Ni2AuSn2Sb2(10-11) in #166, film thickness 11.0 Å by DFT (r2SCAN) -> work function 4.42 eV
LaNi2Zn5, (010) film, about 7 Å thick (on the ordered crystal's own axes), with Mg for the outermost Zn by hybrid DFT (HSE06) -> work function 3.15 eV
AgCu in P21/m, (001) surface, 6.0 Å film by GAM (remark: doubtful) -> work function 4.20 eV
TaCrAlC(10-10) in #186, film thickness 10.3 Å by AM05 (remark: doubtful) -> work function 3.78 eV
Au2Cu(010) in #62, film thickness 4.0 Å by DFT-PBEsol (remark: doubtful) -> work function 5.19 eV
SrAu2AgZn2 in P-3m1, (11-20) surface, 6.7 Å film by DFT (LDA) -> work function 3.50 eV
Zr3Fe2Cu, (110) thin film, ~9 Å thick, outermost Cu replaced by Zn by DFT-PBEsol -> work function 4.11 eV
YPtGa4 in Cmcm, (110) surface, 8.1 Å film by hybrid DFT (HSE06) -> work function 3.84 eV
SrCa3Rh(001) in #2, film thickness 7.0 Å by DFT-PBEsol -> work function 2.63 eV
MoPd5, (10-10) thin film, film thickness ca. 8 Å, Miller–Bravais indices {11-20} in the underlying hexagonal lattice by SCAN+rVV10 -> work function 4.85 eV
SrLa2, (110) thin film, ~8 Å thick, outermost Sr replaced by Eu by LDA+U+SOC -> work function 2.94 eV
Pd4Ni(101) in #139, film thickness 8.1 Å by DFT-PBEsol -> work function 4.86 eV
Ru4FeAl5(110) in #123, film thickness 6.3 Å by DFT-PBEsol -> work function 4.80 eV
Pt3AuZn2(110) in #123, film thickness 4.0 Å by DFT-PBEsol -> work function 5.24 eV
Ag3SiTe4(100) in #121, film thickness 6.2 Å by hybrid DFT (HSE06) -> work function 5.17 eV
ordered Hf0.5Zr1.5N(010) in #38, film thickness 7.6 Å by hybrid DFT (HSE06) -> work function 3.35 eV
ScPdAuZn(110) in #216, film thickness 13.5 Å by HISS+SOC -> work function 4.13 eV
Au5Al(10-10) in #189, film thickness 8.6 Å by hybrid DFT (HSE06) (remark: doubtful: the k-mesh, or the interpolation on it, may be too coarse) -> work function 4.91 eV
AgZn4(110) in #87, film thickness 4.3 Å by hybrid DFT (HSE06) -> work function 4.11 eV
DyTiGe, (001) thin film, ~8 Å thick, outermost Dy replaced by Lu by DFT (r2SCAN) -> work function 2.97 eV
ZrCo4Ge6 in I-42m, (001) surface, 4.3 Å film by DFT (LDA) -> work function 4.98 eV
indium bismuthide(010) in #59, film thickness 14.1 Å by vdW-DF-cx -> work function 4.04 eV
CaLa, (110) thin film, thickness ≈ 10 Å, indexed as {100} in the underlying cubic cell, Li substituted for the outermost Ca by DFT-PBEsol -> work function 2.92 eV
Ag4Al in I4/m, (110) surface, 13.5 Å film by DFT (r2SCAN) -> work function 4.05 eV